DFT results

formula	system	functional	remark	result
the reaction TiNF3* → TiNF2* + F* on N/Ti-terminated TiN(100)	-	harmonic transition-state theory on optB88-vdW//rev-vdW-DF2	the same calculation in rev-vdW-DF2 missed its lab check on barriers	log10 of the forward rate constant in s⁻¹ (200 °C) -1.8; log10 of the forward rate constant in s⁻¹ (300 °C) 0.8; log10 of the forward rate constant in s⁻¹ (400 °C) 2.7; log10 of the backward rate constant in s⁻¹ (300 °C, per site at unit coverages) 5.5
clean Si(001)-(2×1) surface	reaction Ge2H6(g) → GeH3* + GeH3* (dissociative adsorption; the two halves go to facing atoms of two dimer rows) at whichever two nearby dimer atoms give the lowest path (bare Si and bare Si), A = 2.36 nm² per surface cell	transition-state theory on HSE06-D3(BJ)//r2SCAN+rVV10	r2SCAN+rVV10 missed its lab check on barriers; a state with two lone dangling bonds may have a lower, spin-polarized form	log10 of the rate of crossing the barrier in s⁻¹ (from the gas at 1 Torr, per free site, 400 °C) 3.6; log10 of the rate of crossing the barrier in s⁻¹ (from the gas at 1 Torr, per free site, 600 °C) 3.2; log10 of the rate of crossing the barrier in s⁻¹ (from the gas at 1 Torr, per free site, 800 °C) 3.0; log10 of the rate of crossing the barrier in s⁻¹ (from the gas at 1 Torr, per free site, 1000 °C) 2.9; log10 of the rate constant of crossing the barrier in s⁻¹ (from the adsorbed state, 400 °C) 8.2; log10 of the rate constant of crossing the barrier in s⁻¹ (from the adsorbed state, 600 °C) 9.2